DFT results

DFT (r2SCAN) gives B2 NiAl (space group Pm-3m) a magnetic moment of 0.00 μB per atom.
HSEsol gives BiAl8In3Sb12 (space group No. 1) a magnetic moment of 0.00 μB per atom.